First-principles data

According to r2SCAN meta-GGA, an O atom (bonded to 1 In, 2 Ga and 1 Zn at 1.91 to 2.25 Å) in amorphous InGaZnO4 (cooled at 270 K/ps) (defect-free, quenched sample 5) (remark: such values missed their lab check; a learned potential made the glass; the sign means little, as η is near 1) has a C_Q(¹⁷O) of -2.23 MHz and an EFG tensor asymmetry of 0.94.